When tetragonal V5Mo4Mn (space group P4/mmm) is calculated with r²SCAN, the shear modulus is 74.3 GPa, the Young's modulus is 197 GPa, the Poisson ratio is 0.33, the density is 8.14 g/cm³, the hydrostatic bulk modulus is 188 GPa and the universal anisotropy index is 0.77.

We ran r²SCAN on hexagonal CaNi3Cu2 (space group P6/mmm) and found that its shear modulus is 62.9 GPa, its Young's modulus is 162 GPa, its Poisson ratio is 0.29, its density is 6.90 g/cm³, its hydrostatic bulk modulus is 125 GPa and its universal anisotropy index is 0.10.